First-principles data

* Al [Fm-3m, #225]: DFT-r2SCAN bulk N(E<sub>F</sub>) 0.375 states/(eV atom)
* Si<sub>2</sub>W [I4/mmm, #139]: PBEsol on rescaled r²SCAN geometries bulk N(E<sub>F</sub>) 0.0730 states/(eV atom)
* Ir [Fm-3m, #225]: PBEsol + non-self-consistent spin-orbit coupling on rescaled r²SCAN geometries bulk N(E<sub>F</sub>) 0.910 states/(eV atom)
* W [Im-3m, #229]: RPBE on rescaled r²SCAN geometries bulk N(E<sub>F</sub>) 0.428 states/(eV atom)
* NbAs [I41md]: RPBE on rescaled r²SCAN geometries bulk N(E<sub>F</sub>) 0.0539 states/(eV atom)
* Si<sub>2</sub>Ti [Fddd, #70]: RPBE on rescaled r²SCAN geometries bulk N(E<sub>F</sub>) 0.397 states/(eV atom)
* IrSi [Pnma, #62]: PBEsol on rescaled r²SCAN geometries bulk N(E<sub>F</sub>) 0.352 states/(eV atom)
* Ag [Fm-3m, #225]: PBEsol on rescaled r²SCAN geometries bulk N(E<sub>F</sub>) 0.262 states/(eV atom)